First-principles data

compound & symmetry & functional & result \\
\hline
YCuS2 & Pnma, #62 & Boltzmann equation in r2SCAN & off-diagonal share of the lattice thermal conductivity at room temperature from r2SCAN Boltzmann transport 13 %; average lattice thermal conductivity at room temperature from the Boltzmann transport equation with r2SCAN 1.71 W m-1 K-1 \\
anti-ReO3 Cu3N & - & r²SCAN & off-diagonal share of the lattice thermal conductivity at room temperature from r2SCAN Boltzmann transport 2 %; κ_L anisotropy (max/min) at room temperature from the r²SCAN phonon BTE 1.00; average lattice thermal conductivity κ_L at room temperature without isotope scattering (Boltzmann transport equation, r2SCAN) 9.58 W m-1 K-1; four-phonon (4ph) share of scattering among the phonons responsible for heat transport at room temperature from the Peierls–Boltzmann equation in r2SCAN 22 % \\
CuGaGe2P4 & P-42c & r²SCAN & off-diagonal share of the lattice thermal conductivity at room temperature from r2SCAN Boltzmann transport 0.0 %; κ_L anisotropy (max/min) at room temperature from the r²SCAN phonon BTE 1.06; smallest principal value of the lattice thermal conductivity tensor at room temperature from the Boltzmann transport equation with r²SCAN 50.64 W m-1 K-1; average relative linewidth ⟨Γ/ω⟩ at room temperature from the r2SCAN phonon Boltzmann equation 0.6 %; lattice thermal conductivity along the most conductive direction at room temperature (BTE, r2SCAN) 53.58 W m-1 K-1; phonon mean-free-path at a normalised accumulated thermal conductivity of 0.5 at room temperature (Peierls–Boltzmann equation, r²SCAN) 439.8 nm \\
LiAlB2O5 & C2/c, #15 & Boltzmann equation in r2SCAN & off-diagonal share of the lattice thermal conductivity at room temperature from r2SCAN Boltzmann transport 24 %; κ_L,max/κ_L,min (r2SCAN, 300 K) 1.4; mean fractional phonon linewidth ⟨Γ/ω⟩ at room temperature from r²SCAN 3.6 % \\